DFT results

We ran r²SCAN+D4 on BNH2 (P4_32_12) and found that its mean electron effective mass is 1.83 electron masses.
We ran GGA-PBEsol on Ag2CdSiS3Te (Cm) (+2.4% biaxial strain in the (001) plane, other dimensions held) and found that its mean electron effective mass is 0.12 electron masses.
When IrTe6Br3 (R-3c) is calculated with r²SCAN+rVV10, the mean electron effective mass is 0.35 electron masses.
We ran HSE03 on NaS (Cmce) and found that its mean electron effective mass is 0.58 electron masses.
When SnCsSbBr6 (P312) is calculated with TM, the mean electron effective mass is 0.65 electron masses.
We ran optPBE-vdW on ordered GeSe0.75Te0.25 (Pm) (uniaxial strain ∥ [010]: +1.6%, transverse dimensions constant) and found that its mean electron effective mass is 0.24 electron masses.
When C10H12P2O4 (P-1) is calculated with MGGAC, the mean electron effective mass is 1.57 electron masses.
When HfLiNaTeO6 (R3) is calculated with GGA-PBEsol, the mean electron effective mass is 0.60 electron masses.